{"compound": "N transfer from adsorbed CH2N to the Hf/N-terminated HfN(100) surface to give CH2* and N*", "method": "rev-vdW-DF2", "C-N bond length in the transition state (breaking bond) [Å]": 2.30, "transition-state imaginary-mode wavenumber with immobile slab atoms, sign dropped [1/cm]": 341, "q_Bader(ads) at the TS [e]": -1.82, "ΔZPE‡ (forward) [eV]": -0.06}
{"compound": "bare Ru(0001)", "system": "C atom (bonded to O and W, and to 2 Ru of the surface) of intact adsorbed W(CO)6, coverage 0.99 per nm²", "method": "PBEsol ΔSCF on r2SCAN+rVV10 geometries", "remark": "its lab check passed, but had no case like this; at best metastable, as a reacted form is lower", "C 1s binding energy (referenced to the Fermi level, calibrated to one measured line) [eV]": 285.54}